Simulation summary

Compound & Case & Theory & Remark & Result \\
\hline
1 ML H(fcc)/Ru(0001) & C atom (bonded to 2 H, N and C) of intact adsorbed BuNH2, areal coverage of 0.99 per square nanometer & RPBE ΔSCF on r2SCAN+rVV10 geometries & its lab check passed, but had no case like this; the hole is probably overscreened in this small cell & C 1s XPS peak position on a Fermi-referenced binding-energy scale calibrated with one measured line 285.87 eV \\
am-SiO2 with a surface OH concentration of 4.1 per nm² & C atom (in C7H8OSi; bonded to H and 2 C; one of 5 alike) of the adsorbed product of the step O-H* + O-SiPh(OMe)2* → (O)2SiPh(OMe)* + MeOH (earlier: SiPh(OMe)3 binds at O-H and loses OMe as MeOH), areal coverage of 0.69 per square nanometer & r2SCAN ΔSCF on r2SCAN+rVV10 geometries & its lab check passed, but had no case like this; one small patch, and a learned potential made the glass; the surface is metastable, as it has a lower form; the product may have lower forms & C 1s XPS binding energy referred to the vacuum level of the surface before adsorption and calibrated to a single measured peak 290.30 eV \\
clean (110) surface of molybdenum & C atom (in C6H6N; bonded to H and 2 C, and to 2 Mo of the surface; one of 2 alike) of the adsorbed product of the step aniline → NHPh* + H* (aniline dissociates at a bond to H), areal coverage of 0.89 per square nanometer & RPBE ΔSCF on r2SCAN+rVV10 geometries & its lab check passed, but had no case like this; the product may have lower forms & C 1s XPS peak position on a Fermi-referenced binding-energy scale calibrated with one measured line 284.58 eV \\
gaseous tetramethoxygermane (Ge(OMe)4) & C atom (bonded to 3 H and O; one of 4 alike), isolated molecule & RPBE ΔSCF on r2SCAN+rVV10 geometries & - & vacuum-referenced C 1s core-level binding energy calibrated against one experimental peak 292.05 eV; C 1s chemical shift referenced to the carbon atom bonded to 4 H in the free CH4 molecule 1.21 eV \\
clean (110)-oriented InP surface & C atom (bonded to 2 O and C) of intact adsorbed acetic acid, areal coverage of 0.68 per square nanometer & PBEsol ΔSCF on r2SCAN+rVV10 geometries & its lab check passed, but had no case like this; less sure, as electrons probably drifted into a level that the hole pulls down & C 1s XPS binding energy referred to the vacuum level of the surface before adsorption and calibrated to a single measured peak 293.41 eV \\
pristine α-Al2O3(0001) & C atom (bonded to O and Co; one of 2 alike) of intact adsorbed CoCp(CO)2, areal coverage of 0.73 per square nanometer & HSE06 ΔSCF on r2SCAN+rVV10 geometries & its lab check passed, but had no case like this; less sure, as electrons probably drifted into a level that the hole pulls down & C 1s XPS binding energy referred to the vacuum level of the surface before adsorption and calibrated to a single measured peak 293.65 eV \\
hydrogen-passivated Si(100)-2×1 surface with a single H on every dimer atom & C atom (in CH3; bonded to 3 H, and to Si of the surface) of reacted CH2 (turned into CH3 (with H from the slab, on Si)), areal coverage of 0.85 per square nanometer & r2SCAN ΔSCF on r2SCAN+rVV10 geometries & other products may be lower & C 1s XPS binding energy referred to the vacuum level of the surface before adsorption and calibrated to a single measured peak 288.77 eV \\
clean (111) surface of iridium & C atom (bonded to H and 2 C, and to 2 Ir of the surface; C-C 1.47 to 1.51 Å, C-surface Ir 2.21 to 2.54 Å) of intact adsorbed CoCp2, areal coverage of 0.98 per square nanometer & RPBE ΔSCF on r2SCAN+rVV10 geometries & its lab check passed, but had no case like this; partly dissociated, with a bond stretched by over 18% & C 1s XPS peak position on a Fermi-referenced binding-energy scale calibrated with one measured line 284.29 eV \\
clean (0001) surface of cobalt & C atom (in C4H10Al; bonded to 2 H, C and Al; C-C 1.53 Å, C-Al 1.98 Å) of reacted AlEt3 (split into C4H10Al (on Co) and C2H5 (on Co)), areal coverage of 1.19 per square nanometer & RPBE ΔSCF on r2SCAN+rVV10 geometries & its lab check passed, but had no case like this; other products may be lower; the hole is probably overscreened in this small cell & C 1s XPS peak position on a Fermi-referenced binding-energy scale calibrated with one measured line 283.58 eV \\
clean (111) surface of rhodium & C atom (bonded to F, and to 3 Rh of the surface) of intact adsorbed CF, areal coverage of 1.01 per square nanometer & RPBE ΔSCF on r2SCAN+rVV10 geometries & its lab check passed, but had no case like this & C 1s XPS peak position on a Fermi-referenced binding-energy scale calibrated with one measured line 285.43 eV \\
clean (110)-oriented NiAl surface & C atom (in C2H6In; bonded to 3 H and In; one of 2 alike) of reacted InMe3 (split into C2H6In (on Al and Ni) and CH3 (on Al and Ni)), areal coverage of 1.08 per square nanometer & r2SCAN ΔSCF on r2SCAN+rVV10 geometries & its lab check passed, but had no case like this; other products may be lower & C 1s XPS peak position on a Fermi-referenced binding-energy scale calibrated with one measured line 283.13 eV \\
clean NiSi(010) surface (indexed in Pnma with b as the shortest axis) & C atom (in CH2F; bonded to 2 H and F, and to Si of the surface) of reacted CH2F2 (split into CH2F (on Si) and F (on Si)), areal coverage of 0.89 per square nanometer & r2SCAN ΔSCF on r2SCAN+rVV10 geometries & its lab check passed, but had no case like this; the thin slab distorts; the surface is metastable, as it has a lower form; other products may be lower & C 1s XPS peak position on a Fermi-referenced binding-energy scale calibrated with one measured line 285.47 eV \\